LAK + Landauer transport predicts that the (11-25) twin grain boundary in WC-structured TaN (remark: the same calculation in r2SCAN missed its lab check on pure metals' clean boundaries; sensitive to the cell, as the crystal has few channels) has a specific resistance of 447 fΩ m², a mean electron reflection probability of 89.8 % and a Landauer conductance per area of 0.002008 ×10¹⁵ S/m².

DD-r2SCAN predicts that F on O's site next to Hf on Al's site in alpha-Al2O3 (R-3c) (in its lowest form at each charge) (remark: not checked against measurements) has a lowest principal value of the elastic dipole (positive if it expands the crystal) (charge 0) of 22.9 eV, a middle principal value of the elastic dipole (positive if it expands the crystal) (charge 0) of 33.2 eV and a highest principal value of the elastic dipole (positive if it expands the crystal) (charge 0) of 36.2 eV.